According to r²SCAN on HSE06 geometries, the point defect Rh_Si in silicon-I (S = 1/2 center, net charge 0, symmetry ~C3v) (remark: sensitive to the k-mesh) has a N↑ − N↓ summed over all Rh atoms of 0.22 electrons and a N↑ − N↓ summed over all Si atoms of 0.78 electrons.